{"formula": "InSb (F-43m) with Si on 6.25% of the In sites (9.0×10²⁰ cm⁻³)", "case": "periodic array of neutral dopants, at the undoped r2SCAN+rVV10 lattice, no spin-orbit coupling", "xc": "LAK on r2SCAN geometries", "remark": "the same calculation in HSE06 missed its lab check; the sampled k-points may miss some valleys", "electron optical mass [m0]": 0.213, "bare free-carrier plasmon energy [eV]": 2.41}
{"formula": "Zn2SnO4 (P4122) doped to 1.5×10²¹ cm⁻³ with H on the O sublattice (3.12% of sites)", "case": "neutral dopants in a periodic supercell, site with 3 Zn and 1 Sn neighbours, lattice fixed at the undoped host's r2SCAN values, site symmetry 1, without spin-orbit coupling", "xc": "HSE06 on r2SCAN geometries", "remark": "this method missed its lab check", "electron optical mass [m0]": 0.535, "bare free-carrier plasmon energy [eV]": 1.99}
{"formula": "substitutionally H-doped MgZnO2 (Pmc21), H_O on 1.56% of the O sites, 6.6×10²⁰ cm⁻³", "case": "ordered alloy, periodic array of neutral dopants, site beside 2 Mg and 2 Zn, at the undoped r2SCAN lattice, site symmetry m, no spin-orbit coupling", "xc": "LAK on r2SCAN geometries", "remark": "the same calculation in HSE06 missed its lab check; another form is close in energy, and other methods may prefer it", "electron optical mass [m0]": 0.511, "bare free-carrier plasmon energy [eV]": 1.34}